First-principles data

HSE06 on r2SCAN+rVV10 geometries run on polar orthorhombic (Pca21) Hf0.25Zr0.75O2 with Al on 12.5% of the cation sites and compensating vacancies on 3.12% of the O sites, stress-free, one quasi-random Zr21Hf7Al4O62 cell, uniform polarization reversal through the tetragonal structure (remark: not checked against measurements; a more distorted form of the stress-free polar phase is lower; the tetragonal structure is distorted; the reversed state isn't stable) finished: barrier toward the tetragonal phase = 6.6 meV per formula unit